DFT results

| Crystal | Symmetry | Functional | Incompressibility [GPa] | measured |
|---|---|---|---|---|
| AuSiP | R3m | r2SCAN meta-GGA | 87 | - |
| Nb4Ba3O12 | Im-3m | r2SCAN meta-GGA | 192 | - |
| A-site-ordered perovskite Mn4Cu3YO12 | - | r²SCAN+U | 222 | - |
| Ni2MgHoAs2 | P-3m1 | r2SCAN meta-GGA | 104 | - |
| AlCo2Y2 | Immm | r2SCAN meta-GGA | 86 | - |
| Se | R-3 | r²SCAN+rVV10 | 16 | Se (phase not stated): bulk modulus = 9.1 GPa (measurement temperature between 1 and 300 K) |
| Ga2VTi3N2 | P3m1 | r2SCAN meta-GGA | 170 | - |
| cryolite-type YK3F6 | P2_1/c | r2SCAN meta-GGA | 35 | - |